Calculated properties

According to DFT (r2SCAN), Ta6W4CuRh (I4/mmm) has a formation energy of -0.11 eV/atom.
At the DFT (r2SCAN) level, Mg2SiGeO6 (C2/m) shows a formation energy of -2.56 eV/atom.
At the DFT-LDA level, Pt2CdB (P-3m1) shows a formation energy of -0.22 eV/atom.
According to MACE-MPA-0 (machine-learned potential), Mn3ZnS2Te2 (Pm) (remark: doubtful) has a formation energy of -0.40 eV/atom.
At the SG4 level, Cs3KGaI5 (P1) (remark: doubtful: it includes the strain energy of another functional's geometry) shows a formation energy of -1.30 eV/atom.
At the DFT (r2SCAN) level, Rb2SiCl6 (Fm-3m) shows a formation energy of -1.76 eV/atom.
According to PET-OMAD-S (machine-learned potential), V6RuMo (P4/mmm) has a formation energy of -0.20 eV/atom.
At the mBEEF level, VW3Se7Te (P3m1) (remark: doubtful: it includes the strain energy of another functional's geometry) shows a formation energy of -0.46 eV/atom.
At the DFT (PBEsol) level, Sr3BeN2O (P4/mmm) shows a formation energy of -1.45 eV/atom.
According to DFT (r2SCAN), Be2Si2PAs3 (C2) has a formation energy of -0.34 eV/atom.
According to PET-MAD-S 1.6 (machine-learned potential), Ra2Ba3SrSe6 (Cm) has a formation energy of -2.34 eV/atom.
According to r2SCAN+D3(BJ)-ATM, InGa2Al2As5 (Imm2) has a formation energy of -0.48 eV/atom.
At the MACE-MPA-0 (machine-learned potential) level, ZnGaPO (Pca21) shows a formation energy of -0.94 eV/atom.
At the r2SCAN+SOC level, Nb3AsP2 (P-6m2) shows a formation energy of -1.00 eV/atom.
According to rVV10, PNO2F6 (Cmmm) has a formation energy of -1.83 eV/atom.
According to r2SCAN+D3(BJ)-ATM, Sr2NF (Fd-3m) (remark: doubtful: it includes the strain energy of another functional's geometry) has a formation energy of -2.13 eV/atom.
At the DFT-LDA level, HfTiIr4Zn2 (P4/mmm) (remark: doubtful: it includes the strain energy of another functional's geometry) shows a formation energy of -0.70 eV/atom.
According to PET-OMAD-S (machine-learned potential), RbInS2 (I4/mcm) has a formation energy of -0.94 eV/atom.
According to DFT (r2SCAN), InGa2BSb4 (R3m) has a formation energy of 0.07 eV/atom.
At the DFT (PBEsol) level, Rb2NbF4 (Fmmm) (remark: doubtful: it relaxed to a cell whose proportions differ from the given one's by over 8%) shows a formation energy of -2.25 eV/atom.
At the rVV10 level, Rh2PtCuAl4 (C222) shows a formation energy of -0.81 eV/atom.
According to MACE-MPA-0 (machine-learned potential), IrCu3 (P-6m2) has a formation energy of 0.07 eV/atom.
At the MACE-MPA-0 (machine-learned potential) level, In3BN2P2 (P3m1) shows a formation energy of 0.04 eV/atom.
At the hybrid DFT (HSE06) level, HfIrGa (F-43m) (remark: doubtful: it includes the strain energy of another functional's geometry) shows a formation energy of -0.72 eV/atom.
At the DFT (r2SCAN) level, Be2Au (Fd-3m) shows a formation energy of -0.12 eV/atom.
At the TM level, Ti2GeSi2 (Immm) shows a formation energy of -0.62 eV/atom.
According to DFT-LDA, ordered Sn0.875Si0.125 (P-43m) (remark: doubtful: it includes the strain energy of another functional's geometry) has a formation energy of 0.06 eV/atom.
According to PBEsol+D3(BJ), Cu2PSe4 (I-42m) (remark: doubtful: it includes the strain energy of another functional's geometry) has a formation energy of -0.01 eV/atom.
At the DFT (r2SCAN) level, Mg2SiGeN4 (Pc) shows a formation energy of -1.05 eV/atom.
At the r2SCAN+D4 level, ordered Ga0.5Al0.5Sb (Pmm2) shows a formation energy of -0.22 eV/atom.
According to DFT (r2SCAN), Au2InAlSe4 (I-4) has a formation energy of -0.47 eV/atom.
According to hybrid DFT (HSE06), ScSb3Ga4O12 (P2) has a formation energy of -1.84 eV/atom.